DFT results

Crystal & Symmetry & Functional & Result \\
\hline
Cs2PbI3Cl & Immm & r2SCAN+rVV10 shifted to the HSE06 gap & calculated onset above band gap 0.00 eV; onset of direct absorption at 10 per μm 3.14 eV; direct absorption at 589 nm 0.00 per μm; efficiency of an ideal solar cell 0.5 μm thick by direct absorption 12.3 % \\
Ca3Er2PuN6 & C2/m & r2SCAN shifted to the HSE06 gap & refractive index at long wavelengths 2.67; electronic permittivity 7.16; refractive index at 589 nm 2.87; birefringence at long wavelengths 0.240; birefringence at 589 nm 0.396; onset of direct absorption at 1 per μm 1.79 eV \\
Ba2ZnCoO2Te2 & P3m1 & r2SCAN+rVV10 shifted to the HSE06 gap & refractive index at 589 nm (across c) 2.47; refractive index at 589 nm (along c) 2.21 \\
Ti2PdC & R3m & DFT-r2SCAN & plasma frequency 3.55 eV; rms Fermi velocity 2.72 ×10⁵ m/s; resistivity times mean free path 11.8 ×10⁻¹⁶ Ω m²; lowest plasma frequency 2.78 eV; highest plasma frequency 3.88 eV; resistivity times mean free path along best axis 10.2 ×10⁻¹⁶ Ω m² \\